- orthorhombic ordered Zr0.5Ti0.5TaV2Ge2 in Pmm2, 2:2 superlattice: DFT (r2SCAN) mean distance from Zr to its 5 nearest neighbours 2.717 Å